Computed values

Q: What does MACE-MPA-0 (machine-learned potential) give for rhombohedral yttrium niobium sulfide Y$_{6}$NbS$_{12}$ (R$\bar{3}$)?
A: The frequency of the lowest Γ-point optical mode (negative values denote imaginary frequencies) is -107.9 1/cm.

Q: What does rVV10 give for VPt3S3Se5 (P3m1)?
A: The frequency of the lowest Γ-point optical mode (negative values denote imaginary frequencies) is 21.05 1/cm.

Q: What does PET-OMAD-S (machine-learned potential) give for rhombohedral HfTa$_{2}$Si$_{2}$C$_{5}$ (R3m)?
A: The frequency of the lowest Γ-point optical mode (negative values denote imaginary frequencies) is 45.32 1/cm.

Task: estimate the PET-OMat-S (machine-learned potential) result for monoclinic tin cadmium sulfide SnCd$_{3}$S$_{4}$ (Pm).
Answer: frequency of the lowest Γ-point optical mode (negative values denote imaginary frequencies) 32.28 1/cm